According to optB88-vdW//r2SCAN+rVV10, the reaction Mo(PhEt)(PhEt·H)* + H2 → MoH(PhEt)* + PhEt·H2 on β-Si3N4(0001) with 6.0 OH and 6.0 NH per nm², carrying the product of O-H* + Mo(PhEt)2 → O-Mo(PhEt)(PhEt·H)* (simulation cell cross-section 1.50 nm²) (remark: not checked against measurements; a higher saddle may lie on the way; a lower path may exist; the reference surface relaxed to a lower form; the slab has a lower form; the surface rearranged as it relaxed) has an activation barrier (from the adsorbed state) of 1.05 eV and a transition-state energy (relative to the separated reactants) of 0.95 eV. According to r2SCAN+rVV10, the reaction Ru(chd)(CO)2* + H2 → RuH(CO)2(chd·H)* (and then RuC8H10O2 leaves to the gas) on TiN(111), with a full layer of O in the places of the next N, and H on one O in three, carrying the product of Ru(chd)(CO)3 → Ru(chd)(CO)2* + CO (simulation cell cross-section 0.93 nm²) (remark: not checked against measurements; a higher saddle may lie on the way; an unconfirmed saddle) has an activation barrier (from the adsorbed state) of 0.59 eV and a transition-state energy (relative to the separated reactants) of 0.47 eV. At the HSE06-D3(BJ)//r2SCAN+rVV10 level, the reaction Ru(dmpd)2 → Ru(dmpd)* + dmpd* (Ru(dmpd)2 = bis(2,4-dimethylpentadienyl)ruthenium) on amorphous Al2O3 with 7.2 OH per nm² (2.22 nm² cell) (remark: r2SCAN+rVV10 missed its lab check on barriers; a higher saddle may lie on the way; an approximate top, which may be no true saddle; one patch of a glass that a learned potential made; other bonds change too; the slab has a lower form) shows an activation barrier (from the adsorbed state) of 2.83 eV and a transition-state energy (relative to the separated reactants) of 1.54 eV. According to r2SCAN+rVV10, the reaction Ge-H* + SiHCl3 → Ge-Cl* + SiH2Cl2 on Ge(100)-(2×1):H with one H per dimer atom (simulation cell cross-section 1.28 nm²) (remark: this method missed its lab check on barriers) has an activation barrier (from the adsorbed state) of 1.40 eV and a transition-state energy (relative to the separated reactants) of 1.09 eV. At the ωB97M-V//r2SCAN+rVV10 level, the reaction CHO2* + H2O → HCOOH + OH* at a full inhibitor layer of HCOOH (bound by HCOOH + OH* → CHO2* + H2O; 6.7 per nm²) on amorphous HfO2 with 6.7 OH/nm² (simulation cell cross-section 1.19 nm²) (remark: r2SCAN+rVV10 missed its lab check on layers' densities and losses; a higher saddle may lie on the way; an unconfirmed saddle; one patch of a glass that a learned potential made) shows an activation barrier (from the adsorbed state) of 1.23 eV and a transition-state energy (relative to the separated reactants) of 0.50 eV. At the RPBE//r2SCAN+rVV10 level, the reaction HfCp(NMe2)3 → Hf(NMe2)3* + C5H5* (HfCp(NMe2)3 = (cyclopentadienyl)tris(dimethylamido)hafnium) on clean (100) surface of TiC (simulation cell cross-section 1.21 nm²) (remark: r2SCAN+rVV10 missed its lab check on barriers; a higher saddle may lie on the way; a structure isn't fully relaxed; the saddle covers only part of the step) shows an activation barrier (from the adsorbed state) of 0.67 eV and a transition-state energy (relative to the separated reactants) of 2.45 eV. At the rev-vdW-DF2//r2SCAN+rVV10 level, the reaction MoOCl4 → MoOCl4(Cl)* (in which the surface's Si-Cl bond parts, with what it took from the surface in brackets) on chlorine-functionalized SiO2(101) in the α-cristobalite phase with 4.9 Cl per nm² (simulation cell cross-section 1.63 nm²) (remark: r2SCAN+rVV10 missed its lab check on barriers) shows an activation barrier (from the adsorbed state) of 1.32 eV and a transition-state energy (relative to the separated reactants) of 0.92 eV. At the r2SCAN+rVV10 level, the reaction Si-H* + MoCl5 → Si-MoCl4* + HCl on H-terminated 4H-SiC(0001) (one H per surface Si atom) (simulation cell cross-section 0.98 nm²) (remark: this method missed its lab check on barriers; from a constrained structure, not a true saddle; on the hexagonally stacked one of this polytype's two terraces) shows an activation barrier (from the adsorbed state) of 1.93 eV and a transition-state energy (relative to the separated reactants) of 1.57 eV.